Calculations on VP₂ (space group C2/m) with r2SCAN yield an ε″ (interband, 0.5 eV) of 27, an ε″ (interband, 0.75 eV) of 18, an ε″ (interband, 1 eV) of 15, an ε″ (interband, 1.25 eV) of 16, an ε″ (interband, 1.5 eV) of 16 and an ε″ (interband, 2 eV) of 16.

With r²SCAN+rVV10, we obtain for K₂MgTe₂ (space group Ibam) a density of states effective mass for electrons of 0.26 m₀, an effective density of states for electrons at room temperature of 3.2e+18 cm^-3, an E_CB2 − E_CB1 of 0.72 eV, an effective mass of holes of 2.4 m₀, a m*_DOS,h of 4.2 m₀ and a N_v at room temperature of 2.2e+20 cm^-3.

Calculations on Mg₄NiAu₂ (space group R3̄m) with r2SCAN yield a bare plasma frequency ω_pl of 5.20 eV, an RMS Fermi velocity of 7.52 ×10⁵ m/s, an electrical resistivity times electron MFP of 14.5 ×10⁻¹⁶ Ω m², a minimum plasma frequency of 4.38 eV, an ω_p,max of 5.56 eV and a ρ_0λ along the best axis of 12.8 ×10⁻¹⁶ Ω m².

With r²SCAN+rVV10, we obtain for BaMg₂MnSe₄ (space group Cmcm) a conduction-band effective mass of 0.93 m₀.

Calculations on Rb₃PdF₆ (space group P2₁/c) with r2SCAN yield a density of states effective mass for electrons of 4.9 m₀, an effective density of states for electrons at room temperature of 2.7e+20 cm^-3, an energy distance to the next-lowest conduction band with the same spin orientation of 0.00 eV, a m*_DOS,h of 23 m₀, a N_v at room temperature of 2.7e+21 cm^-3 and an energy offset ΔE to the next same-spin valence band of 0.00 eV.

With r2SCAN, we obtain for Zr₂TiSn (space group P4/mmm) a N_4d(E_F) of Zr in states/(eV·Zr atom) of 0.96, a N_3d(E_F) of Ti in states/(eV·Ti atom) of 0.91, a N_5s(E_F) of Sn in states/(eV·Sn atom) of 0.014 and a N_5p(E_F) of Sn in states/(eV·Sn atom) of 0.29.

With HSE06, we obtain for Sr3AsBrCl2 (space group P4/mmm) a calculated lowest direct bandgap of 2.25 eV and a calculated SOC-corrected band gap of 2.21 eV.

Calculations on TlGeSbO₆ (space group P3̄1c) with r2SCAN yield a density of states effective mass for electrons of 0.18 m₀, an effective density of states for electrons at room temperature of 1.9e+18 cm^-3, an E_CB2 − E_CB1 of 2.53 eV, an effective mass of holes of 4.4 m₀, a m*_DOS,h of 14 m₀ and a N_v at room temperature of 1.3e+21 cm^-3.

With r2SCAN, we obtain for Ti₆Mn₅Ga (space group Immm) an electric field gradient V_zz at Ga of 0.45 ×10²¹ V/m², a η of the EFG at Ga of 0.54, a magnitude of e²qQ/h at the Ga site of 1.87 MHz and a highest pure quadrupole resonance frequency of gallium of 0.978 MHz.

With r2SCAN, we obtain for ErPaV2O8 (space group I-4) a magnetic moment at the protactinium sites with 4f moments omitted of 0.14 μB.

Calculations on La₂Ni₂Ga (space group C2/c) with r2SCAN yield a ⟨q_Bader⟩(La) of 1.18 e, a ⟨q_Bader⟩(Ni) of -0.84 e and a ⟨q_Bader⟩(Ga) of -0.69 e.

With r2SCAN, we obtain for CuNiTe₄ (space group C2/m) a Fermi-level density of states g(E_F) in the presence of SOC of 0.46 per eV per atom.